r2SCAN+U linear response, Monte Carlo predicts that NaFeO2 [Pna21] (transition: Néel) has a T_N (linear response) of 701 K. Experiment gives NaFeO2 (Pna21) a Néel temperature of 723 K (β, weak ferromagnetism sets in at same temperature).